{"formula": "Zr4Pd2N", "sg": "#227", "case": "(331)-oriented surface", "xc": "r2SCAN meta-GGA", "surface energy [J/m²]": 2.06}
{"formula": "Ru3Pt3Ga10", "sg": "#118", "xc": "r2SCAN meta-GGA", "bulk modulus [GPa]": 158}
{"formula": "Co5Ge2B", "sg": "I4/mcm", "case": "(321) surface", "xc": "r2SCAN meta-GGA", "work function [eV]": 4.63}
{"formula": "HfTa2", "sg": "#164", "xc": "r²SCAN+D4", "density [g/cm³]": 15.56, "energy above competing phases [meV/atom]": 98, "states at Fermi level [per eV per atom]": 1.34}
{"formula": "LaCu4Ti2TaO12", "sg": "P-1", "xc": "r²SCAN+U", "formation energy [eV per atom]": -2.34}
{"formula": "TmCuTe2", "sg": "#156", "xc": "r²SCAN+rVV10", "shear modulus [GPa]": 27, "Young's modulus [GPa]": 70}
{"formula": "YCuC", "sg": "#131", "xc": "MS2", "net magnetic moment [μB per atom]": 0.00}
{"formula": "KSrBi2O6", "sg": "I-42m", "xc": "r2SCAN meta-GGA", "volume [Å³ per atom]": 15.0}
{"formula": "kesterite Cu2ZnGeS4", "sg": "I-4", "case": "(100) surface", "xc": "r2SCAN meta-GGA", "surface energy [J/m²]": 0.75}
{"formula": "YMg5Al9C10", "sg": "#1", "xc": "HSE06 hybrid DFT", "net magnetic moment [μB per atom]": 0.00}
{"formula": "CuTaSe2", "sg": "#186", "case": "temperature: 300", "xc": "Boltzmann equation in PET-MAD, on a structure that the potential relaxed and DFT didn't", "mean lattice thermal conductivity at 300 K by the Boltzmann equation in a learned potential [W/(m K)]": 3.87, "lattice thermal conductivity in its best direction at 300 K by the Boltzmann equation in a learned potential [W/(m K)]": 4.51, "lattice thermal conductivity in its worst direction at 300 K by the Boltzmann equation in a learned potential [W/(m K)]": 2.59, "ratio of the best direction's lattice thermal conductivity to the worst's at 300 K by the Boltzmann equation in a learned potential": 1.74, "mean lattice thermal conductivity with one isotope of each element at 300 K by the Boltzmann equation in a learned potential [W/(m K)]": 3.89, "mean width of the phonons, as a share of their frequency, at 300 K by the Boltzmann equation in a learned potential [%]": 3.14}
{"formula": "Ga3Al5O12", "sg": "#6", "xc": "HSE06 hybrid DFT", "calculated least direct gap [eV]": 5.50, "calculated band gap with spin-orbit coupling [eV]": 5.39, "density [g/cm³]": 4.58, "energy above competing phases [meV/atom]": 8}
{"formula": "Li5Nb5WO18", "sg": "#143", "xc": "r²SCANh", "volume [Å³ per atom]": 10.8}
{"formula": "MgZnO2", "sg": "#166", "xc": "r2SCAN meta-GGA", "density [g/cm³]": 5.31, "energy above competing phases [meV/atom]": 50, "cohesive energy [eV/atom]": 4.47}
{"formula": "PbHfSe3", "sg": "Pnma", "case": "temperature: 600, bands: hse06, carriers: electrons, doping: 19", "xc": "strained cells' stresses (r²SCAN+rVV10)", "longitudinal modulus, as AMSET was given it [GPa]": 60}
{"formula": "chalcopyrite ZnGeN2", "case": "temperature: 300, bands: hse06, carriers: holes, doping: 19", "xc": "perturbation theory (r²SCAN)", "electronic permittivity, as AMSET was given it": 5.6}